{"compound": "cubic copper(I) nitride", "space_group": "Pm-3m, #221", "method": "DFT-r2SCAN", "mean phonon frequency [cm^-1]": 263, "equivalent Debye temperature for the first phonon frequency moment [K]": 505, "widest phononic band gap [cm^-1]": 249, "zero-point energy [meV per atom]": 49.0, "specific heat capacity at constant volume c_V (T = 298 K) [J/g·K]": 0.408}